DFT results

MoSeTe (P-6m2, No. 187), strained +4.5% in shear between [11-20] and [0001]
functional: HSE06@PBE
calculated E_g (direct): 0.797 eV